Formula, Space group, System, Method, Result
MnFe2PtNi2 intermetallic, "P4mm, no. 99", -, MACE-MPA-0 (machine-learned potential), G_VRH 79.26 GPa; E_Hill 205.3 GPa; elastic stiffness constant C11 263.5 GPa; elastic stiffness constant C12 63.47 GPa; elastic stiffness constant C13 155.6 GPa; elastic stiffness constant C33 262.0 GPa
AlB2O6Sr, "R-3, no. 148", P = 2 GPa, LDA, mean density of states in a window of roughly ±0.2 eV centred on E_F 0.853 states/eV per atom
Ca3MgO16Te4, "C2, no. 5", -, r2SCAN, crystal density 4.989 g/cm³; mean nearest-neighbour (NN) spacing 1.952 Å; unit cell dimension a 10.14 Å; unit cell dimension b 11.54 Å; c-axis lattice parameter 6.988 Å; conventional unit cell angle β 132.1 degrees
PS2, "P42nm, no. 102", -, r2SCAN+D3(BJ), V/N 29 Å³ per atom
Hg3STe2, "P1, no. 1", -, PBEsol, directionally averaged hole effective mass (harmonic mean) 0.779 m_0
TlGa2, I4/mmm, -, OFR2, mean density of states in a window of roughly ±0.2 eV centred on E_F 0.439 states/eV per atom; ⟨v_F⟩ 11.48 10⁵ m/s
LaGeTe3, P-31m, -, MACE-MPA-0+D3(BJ) (machine-learned potential), formation energy per atom -0.7 eV per atom
Mg2ZnO3 (magnesium zinc oxide), "I4/mmm, no. 139", biaxially strained by +0.5% in the (100) plane, LDA, electron band mass 0.29 m_0